Computed values

Task: estimate the PET-MAD-S 1.6 (machine-learned potential) result for Ba$_2$Sr$_2$Li$_3$AgAs$_4$ [Imm2].
Answer: mean atomic volume 25.7 Å3/atom